Computed values

| Crystal | Space group | Case | Functional | Result | measured |
|---|---|---|---|---|---|
| CuMgP | P6̄2m | - | PBEsol | ΔEf -0.46 eV/atom | - |
| pyrochlore Ir₂Ca₂O₇ | - | - | r2SCAN | atomic volume 12.0 A^3/atom | - |
| Ti₃O | Pmma | - | r2SCAN | magnetic moment per atom 0.00 μB/atom | - |
| calcite-type InBO₃ | - | - | the study of doping limits (r2SCAN, against HSE06's band edges) | n-type Fermi-level pinning position below the conduction band edge -0.68 eV | - |
| Sn₂ZnCdN₄ | Pmn2₁ | - | r2SCAN | modulus of rigidity 59 GPa; elastic modulus (E) 157 GPa | - |
| Al₅Ir₅Os₅Ti₂ZrHf₂ (101̄) surface | C2 | - | r2SCAN | surface energy 2.85 J/m² | - |
| Bi₄Mo₈W₁₈Rb | P4/mmm | - | r2SCAN | weighted surface energy of the Wulff shape 0.63 J/m²; relative area of the most exposed facet family in the Wulff construction 81 %; flatness of the equilibrium crystal habit 8.03; equilibrium crystal shape (ECS) elongation 1; particle sphericity from the Wulff construction 0.49; formation energy of a 5-nanometer particle 0.219 eV/atom | - |
| AlYCaO₄ | I4mm | - | r2SCAN | ΔEf -3.50 eV/atom | - |
| ZnOHCl (101̄0) surface | P6₃mc | - | r2SCAN+rVV10 | electron affinity (semilocal DFT) 4.23 eV; semilocal IP 7.68 eV | - |
| Fe2Co | P-3m1 | (11-20) surface | r2SCAN | surface energy 2.68 J/m² | - |
| MgTlLiNaSbSe₄ | P6₃mc | - | r2SCAN | magnetic moment per atom 0.00 μB/atom | - |
| Sc2GeSe4 | R-3m | - | DD-RSH-CAM with spin-orbit coupling | calculated smallest vertical gap relative to the band gap Eg, both from DD-RSH-CAM 0.04 eV | - |
| InTaRh₂ (111) surface | I4/mmm | - | r2SCAN | work function Φ 4.31 eV | - |
| AlSbTeO₆ | P312 | - | HSE06 | calculated band-gap energy 2.89 eV | - |
| Ta₄B₂C₃ | P6̄m2 | - | r2SCAN | theoretical density 13.66 g/cc; energy above the convex hull of competing phases 75 meV/atom; E_coh per atom 8.09 eV/atom; Fermi-level density of states 0.29 per eV per atom | - |
| InCuTe₂ | P2₁2₁2₁ | - | r2SCAN+rVV10 | ΔEf -0.27 eV/atom | InCuTe2 (I-42d): formation enthalpy -107.1 kJ/mol |